Calculated properties

With RPBE//rev-vdW-DF2, we obtain for Al(CH3)2(ads) → Al(CH3)(ads) + CH3(ads) on Ru(10-15) (remark: this method puts whole depositions too far uphill) a reaction energy (each species adsorbed separately) of -0.67 eV.
With HSE06 on r²SCAN geometries, we obtain for an O atom (bonded to 1 In and 3 Zn; 3.34 Å from the defect) at an O vacancy holding one H (charge -1; as H on metal; the missing O was bonded to 4 Zn; nearest metals Zn at 1.5 Å, Zn at 1.7 Å, In at 2.1 Å, Zn at 2.7 Å and Zn at 3.3 Å) in a-In–Ga–Zn–O with cation ratio In:Ga:Zn = 1:1:4 (remark: such values missed their lab check; a learned potential made the glass; it may ionize in a larger cell; metals trap two of the electrons, and in HSE06 such forms are almost never as stable as charge +1) a quadrupole coupling C_Q of ¹⁷O of 3.05 MHz.